{"formula": "gas-phase reaction La(OEt)3 → La(OEt)2 + OEt", "xc": "ωB97M(2)//PBE0-D3(BJ)", "remark": "not checked against measurements", "reaction enthalpy for bond cleavage at 298 K [kJ mol⁻¹]": 440.4}
{"formula": "beta-Si3N4", "case": "silicon-site phosphorus, net magnetization 1 μB (q = -2), 0 μB (q = -3)", "xc": "DD-r2SCAN", "remark": "it has rearranged away from the named sites; one charge is never the lowest (negative U); such values missed their lab check", "vertical emission energy for radiative electron capture at charge state -2 [eV]": 0.29, "vertical photoionization energy for electron emission from charge state -3 [eV]": 3.02, "vertical PL energy, valence band hole captured by the defect at q = -3 [eV]": 3.93, "E_abs for hole photoemission to the valence band from q = -2 (vertical) [eV]": 6.66}
{"formula": "surface-fluorinated bixbyite Y2O3(111) (F coverage: 3.1 atoms/nm²)", "case": "reaction Y(CH3)* + F* + Al(CH3)3(g) → Y(CH3)2* + AlF(CH3)2(g) at a top Y atom (originally bonded to 3 O and 3 F), 1.94 nm² surface cell", "xc": "HSE06-D3(BJ)//r2SCAN+rVV10", "remark": "not checked against measurements; a state may be metastable", "reaction energy of the ligand's uptake [eV]": 0.87}
{"formula": "the gas-phase ligand exchange CuCl + Si2H6 → CuH + SiH3SiH2Cl", "xc": "PW6B95-D3(BJ)//ωB97X-D3(BJ)", "remark": "not checked against measurements; the saddle lies below the separated products", "enthalpic barrier at 298 K from infinitely separated reactants along the singlet reaction path [kJ mol⁻¹]": 7.2}
{"formula": "second transition state in the aqueous cleavage of the Si-B bond of Si(OH)3-BH3⁻ (a cluster model of boron-doped silicon) by HF2⁻", "case": "3 further explicit waters, etchant at 1 mol/L, direct path with no adduct; at this point: Si-F forms and Si-B breaks", "xc": "B3LYP-D4/C-PCM", "remark": "continuum solvation is poor at so high a charge", "Si-B bond distance (bond to the leaving group) [angstrom]": 2.554, "abs(ν_imag) [cm⁻¹]": 172, "r(Si–F, forming) [angstrom]": 2.457, "entering group–reaction centre–leaving group angle [deg]": 160}
{"formula": "sinoite (Si2N2O)", "case": "silicon-site copper, charge -1, spin 1, about C1 symmetry, nucleus: N with 2 Si at 1.67 Å and 1 Cu at 1.87 Å, 1.87 Å from the atom with the most spin", "xc": "HSE06", "¹⁴N A-tensor eigenvalue of smallest magnitude [MHz]": 3.69, "¹⁴N principal hyperfine coupling constant (middle by magnitude) [MHz]": 3.89, "largest-magnitude principal value of the ¹⁴N hyperfine tensor [MHz]": 17.8, "core-polarization correction to the ¹⁴N Fermi-contact hyperfine coupling [MHz]": -4.58}
{"formula": "SiHCl3 on clean W(110)", "case": "molecularly adsorbed at 0.88 per nm²", "xc": "r2SCAN+rVV10", "remark": "this method missed its lab check; at best metastable, as a reacted form is lower in r2SCAN+rVV10", "electronic adsorption energy ΔE_ads, exothermic negative [eV]": -0.70}
{"formula": "HfZrO4", "sg": "P21, monoclinic", "case": "hafnium-site copper, ordered alloy", "xc": "r2SCAN with HSE06 band edges", "remark": "a further charge may be stable; this method missed its lab check", "lowest value of q among the stable charge states [e]": -3}
{"formula": "MgO", "sg": "Fm-3m, cubic", "case": "magnesium-site boron, charge state -1, off-center B, free-carrier scattering neglected, defect concentration 1×10²⁰ cm⁻³", "xc": "PBEsol (partly with r2SCAN force constants) + T-matrix and Boltzmann transport", "remark": "the same calculation in r2SCAN missed its lab check on dopants that give free carriers", "lattice thermal conductivity at 300 K with defect scattering from the mass difference only [W m⁻¹ K⁻¹]": 51.7}
{"formula": "TiAl", "sg": "P4/mmm", "case": "free-standing 0.78 nm diameter [001] nanowire, indices of the four-atom cell, 12 atoms per repeat, as Al6Ti6", "xc": "r²SCAN", "remark": "magnetic here, unlike the bulk, perhaps spuriously", "broadened density of states at the Fermi level (E_F in the band gap) [states/(eV atom)]": 0.167}
{"formula": "m-HfO2", "case": "oxygen-site arsenic, charge -1, on the O site with 3 Hf at 2.04 to 2.14 Å, atom: Hf with 6 O at 2.05 to 2.35 Å and 1 As at 2.44 Å, 2.4 Å from the defect", "xc": "PBEsol ΔSCF on r2SCAN geometries", "remark": "such values missed their lab check, which had only other elements; the frozen core may make Hf's shifts 10 to 20% too large", "Hf 4f core-level binding energy shift from the defect-free crystal [eV]": -0.89}
{"formula": "amorphous In-Zn oxide (In:Zn = 1:1)", "case": "O atom (bonded to 3 In and 1 Zn at 2.06 to 2.27 Å), defect-free, quenched sample 3", "xc": "LAK on r2SCAN geometries", "remark": "such values missed their lab check; a learned potential made the glass", "¹⁷O quadrupolar coupling constant C_Q [MHz]": -1.84}
{"formula": "F_i in a-In-Ga-Zn-O (In:Ga:Zn = 5:1:3)", "case": "fluoride site at q = -1, bond lengths F–In 2.16 and 2.23 Å, F–Zn 2.30 Å, E_F at the CBM, relative to ½F2", "xc": "HISS", "remark": "a learned potential made the glass; not checked against measurements; one site in one model", "formation energy in charge state -1 [eV]": -3.87}
{"formula": "gas-phase dissociative electron attachment e⁻ + SiH(NHtBu)2 → SiH(NHtBu) + NHtBu⁻", "xc": "PBE0-D3(BJ)//ωB97X-D3(BJ)", "remark": "not checked against measurements", "thermochemical threshold E_th(0 K) [eV]": 1.92}
{"formula": "amorphous InGaZnO_x (In/Ga/Zn molar ratio 5/1/6)", "case": "O atom (bonded to 2 In and 2 Zn; 3.94 Å from the defect) at interstitial H (charge +1; as a hydroxyl; nearest metals In at 2.6 Å, In at 2.6 Å, In at 2.7 Å, In at 2.8 Å and Zn at 3.5 Å)", "xc": "HSE06 on r2SCAN geometries", "remark": "such values missed their lab check; a learned potential made the glass; includes a lasting rearrangement of the glass", "¹⁷O quadrupolar coupling constant C_Q [MHz]": -1.34}
{"formula": "amorphous InGaZnO_x (In/Ga/Zn molar ratio 1/2/1)", "case": "Ga atom (neighbours O at 1.82, 1.83 and 1.90 Å; H at 2.20 Å; nearest metal Zn at 2.74 Å; 1.72 Å from the defect) with the most spin in its sphere at an O vacancy holding one H (charge 0; as H on metal; the missing O was bonded to 1 In, 2 Ga and 1 Zn; nearest metals Ga at 1.7 Å, In at 1.8 Å, Ga at 2.1 Å, Zn at 2.6 Å and Zn at 3.6 Å)", "xc": "HSE06 on r2SCAN geometries", "remark": "a learned potential made the glass; this form is never the stable one in HSE06", "local s spin magnetization inside the PAW sphere [electrons]": 0.070, "p-projected spin density integrated over the atomic PAW sphere [electrons]": 0.097, "d-orbital spin population in the atom's PAW sphere [electrons]": 0.014}
{"formula": "amorphous In-Ga oxide (In:Ga = 1:1)", "case": "In atom (bonded to 5 O; 3.71 Å from the defect) at an O vacancy (charge +2; the missing O was bonded to 2 In and 1 Ga; nearest metals In at 2.2 Å, In at 2.4 Å, Ga at 2.8 Å, Ga at 3.1 Å and Ga at 3.4 Å)", "xc": "HSE06 on r2SCAN geometries", "remark": "such values missed their lab check, which had only other elements; a learned potential made the glass; includes a lasting rearrangement of the glass", "indium-115 quadrupolar coupling C_Q [MHz]": -195}
{"formula": "Cu", "sg": "Fm-3m, cubic", "case": "cleavage fracture along a (111) sheet of He_i defects, 4.52 He atoms/nm² (1 per 4 primitive in-plane cells), charge-neutral supercell, cleavage plane between atomic layers 2.06 Å apart, He in the crystal prior to cleavage", "xc": "r²SCAN", "remark": "the guests' form in the crystal is probably only metastable", "Bader charge on He [e]": -0.10, "minimum He-Cu distance [angstrom]": 1.71, "out-of-plane expansion at the sheet [angstrom]": 0.48}
{"formula": "MoOF4 + SiH4 → MoH(SiH3O)F4 (addition, gas phase)", "xc": "ωB97X-D3(BJ)", "q_Hirshfeld(Mo) in the product [e]": 1.02, "q_Hirshfeld(Si) in the product [e]": 0.39}
{"formula": "the gas-phase reaction Al(CH3CH(CH2)CH3)Br2 → Al(CH3)Br2 + CH3CHCH2", "xc": "PBE0-D3(BJ)", "remark": "not checked against measurements", "molar reaction enthalpy at 298 K [kJ mol⁻¹]": 91.3, "ΔrS at 298 K, 1 bar [J/(mol K)]": 174}
{"formula": "Mg-substituted perovskite BaTiO3 (1 Mg on Ba sites per 8 formula units)", "case": "fully optimized at 0 GPa, space group P4mm, pseudocubic axes chosen so that a ≤ b ≤ c", "xc": "LDA", "remark": "the same calculation in r2SCAN+rVV10 missed its lab check; the cell is polar, so this may be a frozen ferroelectric's response", "soft phonon frequency for polarization along a [cm⁻¹]": 99, "soft-mode frequency along the b axis [cm⁻¹]": 99, "wavenumber of the soft transverse optical phonon polarised along c [cm⁻¹]": 163, "a-axis soft-mode contribution normalized to the a-axis ionic dielectric constant": 0.19, "Δε_soft/ε_ion along b": 0.19, "soft-mode fraction of the ionic dielectric tensor component ε_ion,cc": 0.14}
{"formula": "unmodified molybdenum (110)", "case": "ordered monolayer of the phosphonic acid C18H39O3P (R-PO(OH)2 → RPO3H* + ½ H2, R = octadecyl)", "xc": "rev-vdW-DF2", "remark": "this kind of calculation missed its lab check", "surface density that minimises the energy per adsorbed molecule (3.58, 4.09 and 4.77 compared) [molecules/nm²]": 4.77}
{"formula": "amorphous InGaZnO_x (In/Ga/Zn molar ratio 10/1/1)", "case": "O atom (of a hydroxyl; neighbours In at 2.11 Å (which has 6 O), In at 2.13 Å (6 O); H at 0.973 Å; 0.97 Å from the defect) at interstitial H (charge +1; as a hydroxyl; nearest metals In at 2.6 Å, In at 2.6 Å, Ga at 2.7 Å, In at 3.1 Å and Zn at 3.2 Å), smeared by 1 eV, energy axis anchored to the peak position measured for ZnO", "xc": "LAK with a full core hole on r2SCAN geometries", "remark": "such values missed their lab check; a learned potential made the glass", "O K-edge absorption onset at a cross section of 0.25 Mb [eV]": 533.65, "centre of gravity of the oxygen K-edge X-ray absorption spectrum over 528–548 eV [eV]": 539.08, "1st peak energy in O K-XANES (of 2 peaks) [eV]": 535.7, "absorption peak position E_peak at the O K edge (peak 2 of 2) [eV]": 544.0}
{"formula": "initially bare wurtzite ZnO(10-10), after replacing 6.0 O per nm² by 2 Cl each", "case": "1.34 nm² cell", "xc": "r2SCAN+rVV10", "initial mean Bader charge on lifted surface Zn with 3 bonds to added Cl [e]": 1.24, "average Bader charge after modification on lifted surface Zn bonded to 3 added Cl [e]": 1.22}
{"formula": "bare Ru(0001) slab", "case": "reaction Hf(OtBu)4 → Hf(OtBu)3* + OtBu* (Hf(OtBu)4 = tetrakis(tert-butoxo)hafnium) at a full inhibitor layer of acetic acid (bound by AcOH → C2H3O2* + ½ H2; 7.6 per nm²), less one molecule per cell,, surface cell area 1.57 nm², p = 10 Pa", "xc": "transition-state theory on optB88-vdW//r2SCAN+rVV10", "remark": "not checked against measurements; from a constrained structure, not a true saddle; with estimated vibrations", "log10 of the first-order rate constant for reaction of the adsorbed species, in s⁻¹, at 250 °C": -24.1}
{"formula": "CH3CH/Ir(111)", "xc": "RPBE//rev-vdW-DF2", "remark": "the same calculation in rev-vdW-DF2 missed its lab check", "formation energy ΔE_f with respect to gaseous CH4 and H2 [eV]": 1.94}
{"formula": "the gas-phase ligand exchange Pt(MeCp)(CH3)3 + SiH2Cl2 → Pt(MeCp)(CH3)2Cl + SiH2ClCH3", "xc": "transition-state theory with Eckart tunneling on r2SCAN-D4//ωB97X-D3(BJ)", "remark": "not checked against measurements; part of the path wasn't followed, so the barrier may be higher", "base-10 logarithm of the limiting high-pressure rate constant k_∞ in cm³ molecule⁻¹ s⁻¹ at 100 °C": -38.1, "base-10 logarithm of the limiting high-pressure rate constant k_∞ in cm³ molecule⁻¹ s⁻¹ at 200 °C": -33.4, "base-10 logarithm of the limiting high-pressure rate constant k_∞ in cm³ molecule⁻¹ s⁻¹ at 300 °C": -30.3, "base-10 logarithm of the limiting high-pressure rate constant k_∞ in cm³ molecule⁻¹ s⁻¹ at 400 °C": -28.1}
{"formula": "amorphous InGaZnO4 with a low mass density of 5.24 g cm⁻³", "case": "O atom (bonded to 1 In and 2 Zn; 3.47 Å from the defect) at interstitial H (charge +1; as a hydroxyl; nearest metals Zn at 2.4 Å, In at 2.5 Å, In at 2.7 Å, In at 2.7 Å and Zn at 3.6 Å)", "xc": "LAK on r2SCAN geometries", "remark": "such values missed their lab check; a learned potential made the glass", "¹⁷O quadrupolar coupling constant C_Q [MHz]": 4.93}
{"formula": "gas-phase electron–AlH2 collision process yielding the AlH⁺ fragment ion, a neutral H atom and 2 free electrons", "xc": "PBE0-D3(BJ)//ωB97X-D3(BJ)", "remark": "not checked against measurements", "thermochemical threshold E_th(0 K) [eV]": 10.23}
{"formula": "SiH3SiH adsorbed on the Si-terminated (10-11) surface of hexagonal MoSi2", "xc": "rev-vdW-DF2", "remark": "the surface itself rearranges; some starts fell apart, so it may be short-lived", "net charge of the adsorbed species by Bader analysis [e]": -0.26, "adsorption-induced work function change at a coverage of one adsorbate per 1.07 nm² [eV]": -0.44, "upper end of the adsorbate's harmonic vibrational spectrum [cm⁻¹]": 2139}
{"formula": "the gas-phase dissociative ionization e⁻ + Ru(CO)3(NMe3) → Ru(CO)2(NMe3)⁺ (rearranged) + CO + 2 e⁻", "xc": "r2SCAN-D4//ωB97X-D3(BJ)", "remark": "not checked against measurements", "thermochemical threshold E_th(0 K) [eV]": 8.29}
{"formula": "lone palladium (Pd) atom on free-standing monolayer h-BN with a six-atom vacancy cluster forming one ring", "case": "adsorbed state, 66-atom supercell of the sheet", "xc": "r2SCAN+rVV10", "highest occupied level relative to vacuum on the atom side [eV]": -5.19, "LUMO energy referenced to vacuum at the atom-bearing face [eV]": -2.87}